Calculations on SrZn2In5 [Immm] with r2SCAN meta-GGA yield an unscreened free-electron (Drude) plasma energy of 4.85 eV, an unscreened plasma energy (minimum over polarisation directions) of 4.37 eV, an energy of the lowest plasmon mode of 11.03 eV, a −ε′/ε″ (633 nm) of 0.83, a solar energy absorption of an opaque layer of 24 % and a daylight transmission at 10 nm thickness of 14 %.
With r2SCAN meta-GGA, we obtain for Ca2ZnAl [Fm-3m] an unscreened free-electron (Drude) plasma energy of 5.50 eV, an energy of the lowest plasmon mode of 11.64 eV, a solar energy absorption of an opaque layer of 35 %, a daylight transmission at 10 nm thickness of 27 % and an average interband contribution to Im(ε) in the 800–2500 nm range of 11.
Calculations on Sr3Ir2Zn3 [Cmcm] with r2SCAN meta-GGA yield an unscreened free-electron (Drude) plasma energy of 2.73 eV, an unscreened plasma energy (minimum over polarisation directions) of 2.06 eV, an energy of the lowest plasmon mode of 6.42 eV, a −ε′/ε″ (633 nm) of 0.07, a solar energy absorption of an opaque layer of 46 % and a daylight transmission at 10 nm thickness of 28 %.
With r2SCAN meta-GGA, we obtain for ZrRu2RhB [P4/mmm] an unscreened free-electron (Drude) plasma energy of 4.13 eV, an unscreened plasma energy (minimum over polarisation directions) of 3.54 eV, an energy of the lowest plasmon mode of 13.87 eV, a solar energy absorption of an opaque layer of 49 %, a daylight transmission at 10 nm thickness of 21 % and an energy width ΔE of the hyperbolic window of 0.00 eV.
With r2SCAN meta-GGA, we obtain for diiron silicide [P4/mmm] an unscreened free-electron (Drude) plasma energy of 3.91 eV, an unscreened plasma energy (minimum over polarisation directions) of 2.94 eV, an energy of the lowest plasmon mode of 22.27 eV, a solar energy absorption of an opaque layer of 45 %, a daylight transmission at 10 nm thickness of 22 % and an energy width ΔE of the hyperbolic window of 0.00 eV.
Calculations on Sc4AsP2Se [P2/m] with r2SCAN meta-GGA yield an unscreened free-electron (Drude) plasma energy of 3.87 eV, an unscreened plasma energy (minimum over polarisation directions) of 3.75 eV, an energy of the lowest plasmon mode of 17.97 eV, a solar energy absorption of an opaque layer of 61 %, a daylight transmission at 10 nm thickness of 40 % and an energy width ΔE of the hyperbolic window of 0.00 eV.
Calculations on MgGa6Al5 [C2/m] with r2SCAN meta-GGA yield an unscreened free-electron (Drude) plasma energy of 10.07 eV, an unscreened plasma energy (minimum over polarisation directions) of 9.72 eV, an energy of the lowest plasmon mode of 14.44 eV, a −ε′/ε″ (633 nm) of 2.9, a solar energy absorption of an opaque layer of 8 % and a daylight transmission at 10 nm thickness of 8 %.
With r2SCAN meta-GGA, we obtain for Ti2Pd2Au3 [C2/m] an unscreened free-electron (Drude) plasma energy of 2.54 eV, an unscreened plasma energy (minimum over polarisation directions) of 2.00 eV, an energy of the lowest plasmon mode of 11.02 eV, a solar energy absorption of an opaque layer of 45 %, a daylight transmission at 10 nm thickness of 18 % and an energy width ΔE of the hyperbolic window of 0.00 eV.
Calculations on NaHf2Te4 [P2/m] with r2SCAN+rVV10 yield an unscreened free-electron (Drude) plasma energy of 3.01 eV, an unscreened plasma energy (minimum over polarisation directions) of 0.78 eV, an energy of the lowest plasmon mode of 0.92 eV, an onset of interband transitions of 0.96 eV, a transparency window width above the plasmon energy of 0.04 eV and a solar energy absorption of an opaque layer of 65 %.
With r2SCAN meta-GGA, we obtain for CaAuGa4 [Cmcm] an unscreened free-electron (Drude) plasma energy of 4.89 eV, an unscreened plasma energy (minimum over polarisation directions) of 4.30 eV, an energy of the lowest plasmon mode of 13.10 eV, a −ε′/ε″ (633 nm) of 0.46, a solar energy absorption of an opaque layer of 29 % and a daylight transmission at 10 nm thickness of 16 %.
Calculations on Pd2InO4 [I41/a] with r2SCAN meta-GGA yield an unscreened free-electron (Drude) plasma energy of 3.10 eV, an unscreened plasma energy (minimum over polarisation directions) of 0.40 eV, a solar energy absorption of an opaque layer of 68 %, a daylight transmission at 10 nm thickness of 68 %, an energy width ΔE of the hyperbolic window of 0.81 eV and an average interband contribution to Im(ε) in the 800–2500 nm range of 2.6.
With r2SCAN meta-GGA, we obtain for MgPd8Sb2 [Immm] an unscreened free-electron (Drude) plasma energy of 4.48 eV, an unscreened plasma energy (minimum over polarisation directions) of 3.96 eV, a −ε′/ε″ (633 nm) of 0.40, a solar energy absorption of an opaque layer of 36 %, a daylight transmission at 10 nm thickness of 26 % and an energy width ΔE of the hyperbolic window of 0.00 eV.
With r2SCAN meta-GGA, we obtain for Y2Ir3PtAl4 [P-4m2] an unscreened free-electron (Drude) plasma energy of 4.29 eV, an unscreened plasma energy (minimum over polarisation directions) of 3.80 eV, an energy of the lowest plasmon mode of 17.65 eV, a solar energy absorption of an opaque layer of 41 %, a daylight transmission at 10 nm thickness of 25 % and an energy width ΔE of the hyperbolic window of 0.00 eV.
Calculations on CaAl5 [P6/mmm] with r2SCAN meta-GGA yield an unscreened free-electron (Drude) plasma energy of 6.71 eV, an unscreened plasma energy (minimum over polarisation directions) of 6.23 eV, an energy of the lowest plasmon mode of 13.70 eV, a −ε′/ε″ (633 nm) of 0.61, a solar energy absorption of an opaque layer of 24 % and a daylight transmission at 10 nm thickness of 14 %.
With r2SCAN meta-GGA, we obtain for La2Pd4AuSi3 [P-4m2] an unscreened free-electron (Drude) plasma energy of 4.42 eV, an unscreened plasma energy (minimum over polarisation directions) of 3.22 eV, an energy of the lowest plasmon mode of 13.18 eV, a −ε′/ε″ (633 nm) of 0.18, a solar energy absorption of an opaque layer of 40 % and a daylight transmission at 10 nm thickness of 36 %.
With r2SCAN meta-GGA, we obtain for LaNi5Si3 [Cmcm] an unscreened free-electron (Drude) plasma energy of 2.73 eV, an unscreened plasma energy (minimum over polarisation directions) of 2.34 eV, an energy of the lowest plasmon mode of 15.97 eV, a −ε′/ε″ (633 nm) of 0.12, a solar energy absorption of an opaque layer of 43 % and a daylight transmission at 10 nm thickness of 28 %.
Calculations on La2MgZrO [P4/mmm] with r2SCAN meta-GGA yield an unscreened free-electron (Drude) plasma energy of 2.80 eV, an energy of the lowest plasmon mode of 9.11 eV, a solar energy absorption of an opaque layer of 42 %, a daylight transmission at 10 nm thickness of 21 %, an energy width ΔE of the hyperbolic window of 0.00 eV and an average interband contribution to Im(ε) in the 800–2500 nm range of 31.
Calculations on Y8Sn3Te4Se [R-3m] with r2SCAN+rVV10 yield an unscreened free-electron (Drude) plasma energy of 3.31 eV, an unscreened plasma energy (minimum over polarisation directions) of 3.25 eV, an energy of the lowest plasmon mode of 15.07 eV, a solar energy absorption of an opaque layer of 62 %, a daylight transmission at 10 nm thickness of 40 % and an energy width ΔE of the hyperbolic window of 0.00 eV.
With r2SCAN+rVV10, we obtain for SrGeP [P4/nmm] an unscreened free-electron (Drude) plasma energy of 4.07 eV, an unscreened plasma energy (minimum over polarisation directions) of 2.58 eV, an energy of the lowest plasmon mode of 1.44 eV, a transparency window width above the plasmon energy of 0.08 eV, a solar energy absorption of an opaque layer of 56 % and a daylight transmission at 10 nm thickness of 36 %.
Calculations on Sc2CoRh [P4/mmm] with r2SCAN meta-GGA yield an unscreened free-electron (Drude) plasma energy of 4.20 eV, an unscreened plasma energy (minimum over polarisation directions) of 4.00 eV, an energy of the lowest plasmon mode of 12.59 eV, a solar energy absorption of an opaque layer of 46 %, a daylight transmission at 10 nm thickness of 34 % and an energy width ΔE of the hyperbolic window of 0.00 eV.
With r2SCAN meta-GGA, we obtain for ScHf2Rh2 [Cmcm] an unscreened free-electron (Drude) plasma energy of 3.89 eV, an unscreened plasma energy (minimum over polarisation directions) of 2.08 eV, an energy of the lowest plasmon mode of 13.06 eV, a −ε′/ε″ (633 nm) of 0.22, a solar energy absorption of an opaque layer of 41 % and a daylight transmission at 10 nm thickness of 32 %.
With r2SCAN meta-GGA, we obtain for YRh2PdB [P4/mmm] an unscreened free-electron (Drude) plasma energy of 1.93 eV, an unscreened plasma energy (minimum over polarisation directions) of 1.58 eV, an energy of the lowest plasmon mode of 13.59 eV, a solar energy absorption of an opaque layer of 45 %, a daylight transmission at 10 nm thickness of 14 % and an energy width ΔE of the hyperbolic window of 0.00 eV.
Calculations on CaNiAsH2 [P63/mmc] with r2SCAN meta-GGA yield an unscreened free-electron (Drude) plasma energy of 4.77 eV, an unscreened plasma energy (minimum over polarisation directions) of 4.04 eV, an energy of the lowest plasmon mode of 1.71 eV, a transparency window width above the plasmon energy of 0.00 eV, a solar energy absorption of an opaque layer of 47 % and a daylight transmission at 10 nm thickness of 38 %.
Calculations on Nb2V3B6 [Cmmm] with r2SCAN meta-GGA yield an unscreened free-electron (Drude) plasma energy of 4.23 eV, an unscreened plasma energy (minimum over polarisation directions) of 3.82 eV, an energy of the lowest plasmon mode of 23.55 eV, a solar energy absorption of an opaque layer of 42 %, a daylight transmission at 10 nm thickness of 22 % and an energy width ΔE of the hyperbolic window of 0.00 eV.
Calculations on Sc2FePdC [P4/mmm] with r2SCAN meta-GGA yield an unscreened free-electron (Drude) plasma energy of 3.73 eV, an unscreened plasma energy (minimum over polarisation directions) of 3.38 eV, an energy of the lowest plasmon mode of 8.74 eV, a solar energy absorption of an opaque layer of 47 %, a daylight transmission at 10 nm thickness of 32 % and an energy width ΔE of the hyperbolic window of 0.00 eV.
With r2SCAN meta-GGA, we obtain for CaMg2Ni2 [I4/mmm] an unscreened free-electron (Drude) plasma energy of 4.59 eV, an unscreened plasma energy (minimum over polarisation directions) of 4.14 eV, an energy of the lowest plasmon mode of 10.23 eV, a −ε′/ε″ (633 nm) of 0.42, a solar energy absorption of an opaque layer of 34 % and a daylight transmission at 10 nm thickness of 24 %.
Calculations on YSc3Pt4 [P4/mmm] with r2SCAN meta-GGA yield an unscreened free-electron (Drude) plasma energy of 6.85 eV, an energy of the lowest plasmon mode of 11.99 eV, a −ε′/ε″ (633 nm) of 0.72, a solar energy absorption of an opaque layer of 36 %, a daylight transmission at 10 nm thickness of 50 % and an energy width ΔE of the hyperbolic window of 0.00 eV.
Calculations on Pa3Hg [P4/mmm] with r2SCAN meta-GGA yield an unscreened free-electron (Drude) plasma energy of 5.49 eV, an unscreened plasma energy (minimum over polarisation directions) of 5.11 eV, an energy of the lowest plasmon mode of 14.88 eV, a −ε′/ε″ (633 nm) of 0.33, a solar energy absorption of an opaque layer of 28 % and a daylight transmission at 10 nm thickness of 13 %.
Calculations on Ca2AgZn7 [P-4m2] with r2SCAN meta-GGA yield an unscreened free-electron (Drude) plasma energy of 6.42 eV, an unscreened plasma energy (minimum over polarisation directions) of 5.64 eV, an energy of the lowest plasmon mode of 10.77 eV, a −ε′/ε″ (633 nm) of 2.2, a solar energy absorption of an opaque layer of 20 % and a daylight transmission at 10 nm thickness of 37 %.
Calculations on Ti2Pd3Cu [P4mm] with r2SCAN meta-GGA yield an unscreened free-electron (Drude) plasma energy of 3.79 eV, an unscreened plasma energy (minimum over polarisation directions) of 2.70 eV, an energy of the lowest plasmon mode of 10.94 eV, a solar energy absorption of an opaque layer of 49 %, a daylight transmission at 10 nm thickness of 22 % and an energy width ΔE of the hyperbolic window of 0.00 eV.
Calculations on NbNiCu [Immm] with r2SCAN meta-GGA yield an unscreened free-electron (Drude) plasma energy of 5.46 eV, an unscreened plasma energy (minimum over polarisation directions) of 5.13 eV, an energy of the lowest plasmon mode of 14.76 eV, a solar energy absorption of an opaque layer of 38 %, a daylight transmission at 10 nm thickness of 13 % and an energy width ΔE of the hyperbolic window of 0.00 eV.
With r2SCAN meta-GGA, we obtain for LaRuAs2 [I4/mmm] an unscreened free-electron (Drude) plasma energy of 3.82 eV, an unscreened plasma energy (minimum over polarisation directions) of 1.42 eV, an energy of the lowest plasmon mode of 16.51 eV, a −ε′/ε″ (633 nm) of 0.05, a solar energy absorption of an opaque layer of 45 % and a daylight transmission at 10 nm thickness of 27 %.